DFT results

According to HSE06@PBE, Al2InN3 (I-4m2) has a calculated energy gap of 2.9 eV.

According to WC, AlInScN3 (P3m1) (+2% uniaxial strain along [0001]) has a calculated energy gap of 1.5 eV.

At the SCAN level, Co2LiGe (Fm-3m) shows a calculated energy gap of 0.0 eV.

At the DFT (PBEsol) level, ordered Hg0.5Mg0.5S (R3m) shows a calculated energy gap of 0.7 eV.